| compound | space group | functional | remark | mixing energy relative to PbO and SrO in the Pbcm structure [meV/atom] |
|---|---|---|---|---|
| cubic PbSr7O8 | Fm-3m | r2SCAN+rVV10 | doubtful: the cell and its end members may not have kept one structure | 8.957 |